Within DD-r2SCANH, ordered MgSe0.5S0.5 in P-4m2, #115 ([100] axis strained uniaxially by -1%) is found to have a calculated band gap E_g of 4.69 eV.